DFT results

[DFT (LDA)] Ga2Al2SbAs3 (R3m), (11-20) surface, 6.2 Å film: electron affinity = 4.90 eV
[RPBE] palladium(111) surface (Fm3̄m), 20.1 Å film: calculated band gap = 0.00 eV [experimental value: bulk Pd (Fm-3m): band gap = 0 eV (a metal, no gap)]
[DFT-PBEsol] intermetallic RuRh₂CoAl₄(110) surface (P4mm), 10.4 Å film: work function = 4.88 eV
[DFT-PBEsol] dimolybdenum carbide(112̄0) surface (P3̄m1), 7.7 Å film: calculated band gap = 0.00 eV [experimental value: bulk Mo2C (hexagonal, L'3 type, P63/mmc): band gap = 0 eV (a metal, no gap)]
[DFT-PBEsol] Zn₂SeTe (P3m1): lattice constant a = 4.132 Å, lattice constant c = 6.794 Å, density = 5.577 g/cm³, mean distance to the nearest neighbour = 2.489 Å, shortest distance between two atoms = 2.438 Å
[MACE-MPA-0 (machine-learned potential)] intermetallic Pd₂PtNi₁₂ (C2/m): volume = 12.0 Å³/atom
[DFT-PBEsol] palladium nickel germanide PdNiGe₂ (Pmn2₁), (100) face, 5.3 Å film: work function = 4.43 eV
[DFT-PBEsol] cerium phosphide (Fm3̄m), oxygen on the phosphorus site (OP), 1 in 16: lattice constant a = 5.668 Å, mean distance from the doped site to its 6 nearest neighbours = 2.703 Å, change in volume per atom = -2.270 %
[AM05] intermetallic Cu₄Zn (I4/m): density of states within about 0.4 eV of the Fermi level = 0.299 states/eV per atom
[SevenNet-0 (machine-learned potential)] cubic tin dioxide(001) surface (Pa3̄), 10.3 Å film: surface energy = 1.30 J/m2
[optB86b-vdW] Cd₄ZnS₃Se₂(100) surface (Imm2), 8.2 Å film: ionization potential = 6.02 eV
[DFT-PBEsol] Fe₂TeSe(112̄0) surface (R3̄m), 3.6 Å film (remark: doubtful): surface energy = 0.52 J/m2
[DFT-PBE] Bi₂BrI₅ (Cm), neutral bismuth self-interstitial (Biᵢ), 24-atom cell (remark: doubtful): net spin moment of the cell = 0.500 μB, largest spin moment on one atom = 0.038 μB
[PBE+rVV10L] 4H-tin disulfide, arsenic on the sulfur site (AsS) (site 1 of 2), 6.25% As (remark: doubtful): net spin moment of the cell = 0.373 μB, largest spin moment on one atom = 0.092 μB
[DFT-PBEsol] In₄Al₂P₃As₃ (Cm): electron effective mass = 0.06 m_e
[DFT (r2SCAN)] intermetallic Mg₃Cd(111) surface (Pm3̄m), 5.0 Å film (remark: doubtful: it includes the strain energy of another functional's geometry): surface energy = 0.58 J/m2